Calculated properties

Within PBEsol, LiPtH (space group #123) is found to have a 300 K resistivity of 8-nm-wide square nanowires calculated with spin-orbit interaction of 5.7 μΩ cm.
Within r2SCAN, for the best-conducting or the mean polarisation, CaSn4 (space group #87) is found to have a lowest plasmon energy for the electric field along the most conductive direction or averaged over directions of 13.01 eV.
Within HSE06, YGaS2 (space group R3m) is found to have a theoretical band gap Eg of 1.80 eV.
NaCaCuO2 (space group #107) was studied in LAK, where its net magnetization equals 0.00 μB/atom.